| Crystal | Method | E_rel (start = 0) [eV] |
|---|---|---|
| Si: the Si(001) surface with 3 Ge and 2 H added, and 1 Si removed, structure 663b38 | PBEsol | 0.34 |